Computed values

Within r²SCAN, GaNb3N4 (space group Pm-3m) is found to have a mean atomic volume of 10.7 Å³/atom. NASICON-type MnO24P6Ti4 was studied in r²SCAN+U, where its mean atomic volume equals 12.8 Å³/atom. Within r²SCAN, tetragonal Sc2OsAl intermetallic (space group No. 123) is found to have a mean atomic volume of 17.9 Å³/atom. BaCa2O3 (space group P-3m1) was studied in r²SCAN, where its mean atomic volume equals 16.1 Å³/atom.